{"formula": "Ti2HfBa3P6", "sg": "C2/m", "xc": "PBEsol", "cell volume per atom [Å3/atom]": 22}
{"formula": "Cd4MgTe5", "sg": "I-4", "xc": "r2SCAN", "Debye temperature (elastic) [K]": 166.0}
{"formula": "Hf4AuC2P", "sg": "P-6m2", "xc": "PET-OMat-S (machine-learned potential)", "K0 [GPa]": 167}
{"formula": "GaAg3La", "sg": "Cm", "xc": "PBEsol", "cell volume per atom [Å3/atom]": 21}
{"formula": "Hf4AlN4", "sg": "I4/m", "case": "at 8 GPa", "xc": "r2SCAN", "volume change [%]": -3.390}
{"formula": "GaKTe2", "sg": "I4/mcm", "xc": "HISS", "cell volume per atom [Å3/atom]": 32}
{"formula": "Ca2CuIn", "sg": "P4/mmm", "xc": "r2SCAN", "DOS near EF (about ±0.2 eV) [states/eV per atom]": 0.649, "directionally averaged bare plasma frequency [eV]": 5.486, "intraband plasma energy for polarisation parallel to the basal plane [eV]": 5.913, "Drude plasma energy ħω_p along the c axis [eV]": 4.513, "direction-averaged ρλ [10⁻¹⁶ Ω m²]": 12.21, "basal-plane ρλ [10⁻¹⁶ Ω m²]": 11.64}
{"formula": "zinc-blende indium phosphide", "case": "+2% biaxial strain in the (110) plane, other dimensions held", "xc": "LDA+SOC", "lowest Γ-point phonon frequency excluding acoustic modes (imaginary reported as negative) [1/cm]": 285.3}